wurtzite CdO in P63mc, +4.5% biaxial strain in the (10-10) plane, other dimensions held; PBEsol; lowest zone-center optical phonon frequency (negative if imaginary): 60.42 cm^-1
Sb2 Se5 Sn2 in Cm, no. 8; LAK (remark: doubtful: it includes the strain energy of another functional's geometry); formation energy from the elements: -0.21 eV/atom [expt.: Sb2 Se5 Sn2 (phase not stated): formation enthalpy -338.6 kJ/mol (298 K, EMF)]
Be2 Cd1 Pb1 Se4 in I-4, no. 82; PBEsol; formation energy from the elements: -0.54 eV/atom
Pt3 S4 Se4 in R3, no. 146; LAK (remark: doubtful: it includes the strain energy of another functional's geometry); mixing enthalpy with respect to R-3 Pt3Se8 and R-3 Pt3S8: 14.66 meV per atom
Ge3 Hf3 N8 in R-3m, no. 166; LDA (remark: doubtful: it includes the strain energy of another functional's geometry); formation energy from the elements: -1.15 eV/atom
B1 O4 Rb1 Ti1 in F-43m, no. 216; r2SCAN (remark: without LO-TO splitting); highest Γ-point phonon frequency: 1056 cm^-1
Hg1 Mg2 S8 Zn5 in P3m1, no. 156; evGW0@r2SCAN; calculated smallest direct gap: 2.393 eV
Mo2Ge in P-31m; LDA (remark: doubtful: it includes the strain energy of another functional's geometry); formation energy from the elements: 0.39 eV/atom